Calculated properties

Within DFT-r2SCAN, Mg2Pd3Sb (P-3m1) is found to have a cell volume per atom of 16.6 Å^3/atom.